First-principles data

When NiPdGeSi (Pm) is calculated with LDA (VWN) (remark: doubtful: it includes the strain energy of another functional's geometry), the E$_{mix}$ (ref. Ni$_2$GeSi and Pd$_2$GeSi, both Pmc21) is 46.41 meV per atom.